Simulation summary

## C4Si3W (Amm2)
DFT-HSE06 results
Debye temperature ΘD from the average sound velocity: 691.3 K

## Al5PAs3Sb (Imm2)
PET-OMAD-S (machine-learned potential) results
Debye temperature ΘD from the average sound velocity: 357.1 K

## Ba3GaO5 (I4/mcm)
DFT-PBEsol results
Debye temperature ΘD from the average sound velocity: 301.9 K

## Sr2N2Cl (C2/c)
DFT-HSE06 results
Debye temperature ΘD from the average sound velocity: 317.7 K

## BrCs2I5Pb2 (Amm2)
PET-OMat-S (machine-learned potential) results
Debye temperature ΘD from the average sound velocity: 99.58 K

## CHf2N3V2 (P4/mmm)
DFT-PBEsol results
Debye temperature ΘD from the average sound velocity: 632.8 K

## AlCuHg2S3Te (P1)
DFT-PBEsol results
Debye temperature ΘD from the average sound velocity: 216.4 K

## GeI6TlY (P312)
DFT-PBEsol results
Debye temperature ΘD from the average sound velocity: 102.5 K

## Ir2RhSc (P4/mmm)
DFT-PBEsol results
Debye temperature ΘD from the average sound velocity: 386.5 K

## BeRbSb (P-6m2)
DFT-PBEsol results
Debye temperature ΘD from the average sound velocity: 255.0 K

## KLiSe (P-6m2)
DFT-PBEsol results
Debye temperature ΘD from the average sound velocity: 270.9 K

## GePbSi4 (Cm)
DFT-PBEsol results
Debye temperature ΘD from the average sound velocity: 356.9 K

## ScAlO3 (R3c)
vdW-DF3-opt2 results
Debye temperature ΘD from the average sound velocity: 775.8 K

## Ti3W5 (Cmmm)
DFT-PBEsol results
Debye temperature ΘD from the average sound velocity: 293.4 K

## dibarium germanate (Ama2)
DFT-PBEsol results
Debye temperature ΘD from the average sound velocity: 290.1 K

## Al3N2P (P3m1)
BEEF-vdW results
Debye temperature ΘD from the average sound velocity: 680.0 K